Computed values

| compound | space group | case | functional | remark | result |
|---|---|---|---|---|---|
| monoclinic Sc2SSe2 | C2/m | - | AM05 | - | hole eff. mass (directional harmonic avg.) 0.372 m_e |
| monoclinic Sc2LuMg3N3O3 | C2/m | - | r²SCAN | - | hole eff. mass (directional harmonic avg.) 0.319 m_e; arithmetic mean of the Voigt and Reuss shear moduli 141.3 GPa; Hill-averaged Young's modulus 336.5 GPa; Hill-averaged Poisson ratio 0.191; polycrystalline longitudinal elastic wave velocity vl 8.289 km s⁻¹ |
| tetragonal InO (indium monoxide) | P4_12_12 | - | HLE17 | doubtful | hole eff. mass (directional harmonic avg.) 8.906 m_e |
| monoclinic C24H16S2 | P2_1/c | at p = 0.5 GPa | r2SCAN+D3(BJ) | - | hole eff. mass (directional harmonic avg.) 2.220 m_e |